- isolated neutral H–Al diatomic system, lowest electronic state found, head-on collision, by centre-of-mass energy: scalar-relativistic LDA (remark: not checked against measurements) distance of closest approach at 1 eV 1.068 Å, distance of closest approach at 3 eV 0.992 Å, distance of closest approach at 10 eV 0.832 Å, distance of closest approach at 30 eV 0.617 Å, distance of closest approach at 100 eV 0.3634 Å, distance of closest approach at 300 eV 0.212 Å
- intralayer interstitial Sn in free-standing monolayer SnSe$_{2}$ (1T phase): rev-vdW-DF2 (remark: depends on the cell's size; the same atoms are lower as another defect; such values missed their lab check) (0/+1) level relative to the valence band maximum 0.33 eV, (0/+1) level's depth below the conduction band minimum 0.39 eV, Fermi-level position of the +1/0 charge-state transition, with the vacuum level as zero -5.85 eV
- B1 MgO, Zn$_\text{Mg}$ center: DD-RSH-CAM Zn–O nearest-neighbour bond length for charge +1 1.99 Å, off-center distance of the Zn dopant, charge state +1 0.15 Å, Zn–O nearest-neighbour bond length for charge 0 2.12 Å, off-center distance of the Zn dopant, charge state 0 0.00 Å
- amorphous oxide with a metal composition of In:Ga:Zn = 2:1:2, H atom (neighbours Zn at 1.83 Å (which has 4 O), In at 1.88 Å (5 O); nearest O at 2.54 and 2.62 Å) at interstitial H (charge -1; as H on metal; nearest metals Zn at 1.8 Å, In at 1.9 Å, Zn at 2.4 Å, In at 3.3 Å and Zn at 3.4 Å): DFT-r2SCAN (remark: such values missed their lab check, which had only other elements; a learned potential made the glass; usually not the lowest form at this charge) ²H C_Q 0.048 MHz, electric field gradient asymmetry parameter 0.14
- a free-standing (010) film of 6 cation layers cut from monoclinic (P21/c) HfO2, with 2 NH3 taken up on each face per 26 Å² cell: r2SCAN+rVV10 (remark: not checked against measurements; sensitive to the arrangement of H) absolute vacuum-level difference between the two surfaces 0.01 eV, shift in bulk-based ionization potential from the bare-slab value (averaged over both surfaces) -3.55 eV
- adsorbate-free Ru (0001) facet, surface Ru atom (bonded to 9 Ru, and to Ti of the adsorbate; 0.1 Å below the adsorbate-free surface's top heavy atom) beside intact adsorbed TiCl4, coverage 0.99 per nm²: r2SCAN+rVV10 d$_{min}$(Ru–Ru) 2.56 Å, longest Ru–Ru bond length 2.73 Å, length of the Ru-Ti bond to the adsorbed species 2.18 Å
- gas-phase oxidative addition Pt(CH3)2(cod) + H2 → PtH2(CH3)2(cod), cod: 1,5-cyclooctadiene: transition-state theory with Eckart tunneling on PW6B95-D3(BJ)//ωB97X-D3(BJ) (remark: the same calculation in ωB97M-V missed its lab check on rates; may be far slower at low pressure) log₁₀[k$_{∞}$(100 °C)/(cm³ molec⁻¹ s⁻¹)] -28.9, log₁₀[k$_{∞}$(200 °C)/(cm³ molec⁻¹ s⁻¹)] -25.4, log₁₀[k$_{∞}$(300 °C)/(cm³ molec⁻¹ s⁻¹)] -23.2, log₁₀[k$_{∞}$(400 °C)/(cm³ molec⁻¹ s⁻¹)] -21.5
- gas-phase dissociative ionization e⁻ + GaMeCl2 → GaMeCl⁺ + Cl + 2 e⁻: ωB97M-V//ωB97X-D3(BJ) (remark: not checked against measurements) thermodynamic threshold (T = 0 K) 11.33 eV
- gaseous Ca(allyl), name: (allyl)calcium: binary-encounter-Bethe (BEB) theory on Hartree-Fock orbitals with an ωB97M-V threshold (remark: not checked against measurements) total electron-impact ionization cross section at 50 eV 12.7 Å², total electron-impact ionization cross section at 70 eV 12.3 Å², total electron-impact ionization cross section at 100 eV 11.3 Å², total electron-impact ionization cross section at 200 eV 8.32 Å², total electron-impact ionization cross section at 500 eV 4.64 Å², total electron-impact ionization cross section at 1000 eV 2.76 Å²
- amorphous oxide with a metal composition of In:Ga:Zn = 1:2:1, Ga atom (bonded to 5 O; to 4 O without the defect; 4.00 Å from the defect) at an O vacancy holding one H (charge -1; as H on metal; the missing O was bonded to 2 In and 1 Ga; nearest metals Ga at 1.6 Å, In at 1.9 Å, In at 2.3 Å, In at 3.2 Å and Zn at 3.3 Å): HSE06 on r2SCAN geometries (remark: such values missed their lab check; a learned potential made the glass; metals trap two of the electrons, and in HSE06 such forms are almost never as stable as charge +1) NQCC C_Q for Ga-71 -10.4 MHz
- the reaction CCHCHCHC* + O* → CCHCHCC* + OH* on Ir(211): harmonic transition-state theory on RPBE//rev-vdW-DF2 200 °C forward rate constant per site at unit coverages, log10(k/s⁻¹) -3.4, 300 °C forward rate constant per site at unit coverages, log10(k/s⁻¹) -0.3, 400 °C forward rate constant per site at unit coverages, log10(k/s⁻¹) 1.9, lg(k$_{rev}$/s⁻¹) at 300 °C, site-normalised, unit coverages 0.9
- α-Ga2O3 (R-3c), Mg on Ga's site, charge -1, no free-carrier scattering, averaged over directions: HSE06 (partly with r2SCAN force constants) + T-matrix and Boltzmann transport (remark: the same calculation in r2SCAN missed its lab check on dopants that give free carriers; the defect's scattering is probably a little low) defect concentration n$_{d}$ that lowers κ$_{L}$ by 10% at room temperature 4.2e+20 cm⁻³
- the intermediate in the aqueous cleavage of the Si-Si bond of SiH(SiH3)2-SiH3 (a cluster model of silicon) by water (helped by H3PO4), 3 further explicit waters, etchant at 1 mol/L, associative path; at this point: adduct: ωB97M-V/SMD//B3LYP-D4 WBI of the Si–Si bond to the leaving group 0.75, q$_{IAO}$(central Si) 0.34 e, leaving Si atom charge (IAO) 0.15 e, Wiberg bond index of the newly formed Si–O bond 0.33
- Cu (Fm-3m), W$_\text{Cu}$ center: DFT-r2SCAN (remark: the same calculation in PBEsol missed its lab check) one third of the trace of the isotropic elastic dipole tensor, Tr(P)/3 (positive if the defect expands the lattice) 5.9 eV
- V_O+H+F near the interface of amorphous SiO$_{2}$ on amorphous InGaZnO$_{4}$, 5.6 Å into the amorphous SiO2 from interface 1: DFT-r2SCAN (remark: one site in one model; this method missed its lab check) relaxed O-H bond length, charge +2 1.000 Å, harmonic-approximation O-H stretch wavenumber ν̃ at q = +2 3096 cm⁻¹, anharmonic ν(O-H), q = +2 2743 cm⁻¹, harmonic O-D stretching-mode wavenumber in the +2 charge state 2254 cm⁻¹, O-D stretch frequency including anharmonicity, defect charge +2 2070 cm⁻¹
- aqueous conversion of [Cu(C6H4O2)(H2O)2] (square planar, doublet, ligand bound by 2 phenolic O) to [Cu(C6H4O2)(H2O)] (T-shaped, doublet, ligand bound by 2 phenolic O), balanced by liquid water; ligand, in any protonation state: catecholate: ωB97M-V/SMD//B3LYP-D4 with 12 explicit outer waters and a learned potential's vibrations (remark: not checked against measurements; unsure by about 10 kJ/mol; a ligand is largely a radical, so the oxidation state is only formal) standard Gibbs free energy change at 25 °C 40.0 kJ mol⁻¹